{"formula": "the aqueous cleavage of the Si-F bond of Si(SiH3)3-F (a cluster model of silicon after a halogen's etch) by OH⁻", "case": "1 further explicit water, etchant at 1 mol/L, associative path", "xc": "DLPNO-CCSD(T)/CBS//B3LYP-D4 plus ωB97M-V/SMD solvation", "remark": "this method missed its lab check; the change with temperature is unreliable; rough, as its top isn't a saddle; with so few waters the separated reactants lie too high, so the etchant seems too reactive", "log10 of the Eyring rate per bond in s⁻¹ (80 °C, 1 mol/L of etchant)": 6.8}
{"formula": "Si2N2O", "sg": "Cmc2_1, No. 36", "case": "H_i-B_Si complex, charge 0, C1 symmetry, local vibrational mode: the highest of 2, mainly a stretch of O-H", "xc": "HSE06 at r²SCAN's lattice", "harmonic wavenumber [cm-1]": 3867}